First-principles data

Compound  Symmetry  Method  Calculated band gap [eV]
MgBeS2  I-42d  hybrid DFT (HSE06)  4.2
La3SbO7  Cmcm  hybrid DFT (HSE06)  4.6